When the (110) surface of MoFe2Pt3 [P4/mmm] (5.7 Å film) is calculated with LDA (remark: doubtful: it includes the strain energy of another functional's geometry), the surface energy is 3.14 J/m².
When the (110) surface of LaCuO3 [Pbcm] (7.6 Å thick film) is calculated with SevenNet-l3i5 (machine-learned potential), the surface energy is 0.96 J/m².
We ran r²SCAN on the (010) surface of LiFeAl2O6 [C2/m] (16.8 Å film) (remark: not the ground state) and found that its surface energy is 1.55 J/m².
When the (10-10) surface of Sc4IrCu2Zn [R-3m] (6.6 Å thick film) is calculated with r²SCAN, the surface energy is 1.64 J/m².